First-principles data

Task: estimate the r2SCAN-L result for PdAuIn (I4mm) (-1.5% uniaxial strain along [001]).
Answer: volume 18.1 Å³ per atom

Q: What does DFT-PBEsol give for monoclinic K2Zn2STeSe (Cm, monoclinic) (lattice fixed to that of K2Cd2STeSe)?
A: The effective mass of electrons is 0.21 m_0.

Q: What does MGGAC give for Mg4CuO5 (Immm)?
A: The spin polarisation near the Fermi level is -100 % and the maximum local spin moment is 0.669 μ_B.

Q: What does DFT-PBEsol give for Ba2YFe3O8 (P4/mmm) (remark: doubtful)?
A: The volume is 12.0 Å³ per atom.

Q: What does r2SCAN+D3(BJ)-ATM give for Nb2WVS8 (Pmm2) (remark: doubtful)?
A: The spin polarisation near the Fermi level is -28.07 %.

Q: What does DFT (LDA) give for cubic ScAgZn$_2$ (No. 225)?
A: The density of electronic states g(E) within roughly 0.2 eV on either side of the Fermi level is 0.369 states/eV per atom, the ⟨v$_F$⟩ is 5.915 10⁵ m/s, the G$_{Hill}$ is 47.55 GPa, the isotropic Young's modulus in the Voigt–Reuss–Hill (VRH) scheme is 125.5 GPa, the second-order elastic constant C$_{11}$ is 137.5 GPa and the second-order elastic constant C$_{12}$ is 105.1 GPa.

Q: What does rev-vdW-DF2 give for monoclinic C$_{10}$H$_{10}$I$_2$N$_2$Pd (No. 12) (remark: doubtful: it includes the strain energy of another functional's geometry)?
A: The ΔE$_f$ is -0.09 eV atom⁻¹.

Task: estimate the PET-OMat-S (machine-learned potential) result for Hg3Sn2S2Te3 (R3m).
Answer: volume 27.3 Å³ per atom

Q: What does r2SCAN+rVV10 give for HfZrVTe6 (Cm)?
A: The volume is 29.2 Å³ per atom.

Q: What does LAK give for ZrNi2P2 (I4/mmm)?
A: The volume is 13.2 Å³ per atom.

Q: What does DFT (r2SCAN) give for HgInAsSe (R3m) (+1.12% shear strain between [1-100] and [11-20])?
A: The reflectance at 589 nm is 37.47 %, the n(589 nm) is 3.741, the k (589 nm) is 1.206, the n(193 nm) is 1.859 and the k (193 nm) is 1.872.

Task: estimate the PET-OMat-S (machine-learned potential) result for orthorhombic Mg$_3$HgTeSe$_3$ (No. 44).
Answer: volume 29.5 Å³ per atom

Q: What does hybrid DFT (HSE06) give for trigonal zinc oxide (No. 156) (uniaxially strained by +1.2% along [11-20])?
A: The reflectance at 589 nm is 11.88 %, the n(589 nm) is 2.052, the k (589 nm) is 0.000, the n(193 nm) is 1.888 and the k (193 nm) is 0.335.
Measurements on unstrained ZnO (hexagonal, P63mc) find a refractive index of 2.02 (anisotropic).

Q: What does PET-MAD-S 1.6 (machine-learned potential) give for trigonal SnGe$_2$SeTe$_2$ (No. 164) (under biaxial strain of +1% in the (11-20) plane)?
A: The E$_{strain}$ is 1.541 meV/atom and the avg. in-plane stress (+ = tension) is 0.892 GPa.

Q: What does DFT (r2SCAN) give for orthorhombic Mo$_3$PtB$_4$ (No. 47)?
A: The volume is 10.4 Å³ per atom.

Q: What does DFT (r2SCAN) give for CdPtSn (F-43m) (on the lattice of MgPtSn)?
A: The nearest-neighbor distance averaged over all atoms is 2.727 Å and the mean distance between the cadmium site and the 4 closest atoms is 2.727 Å.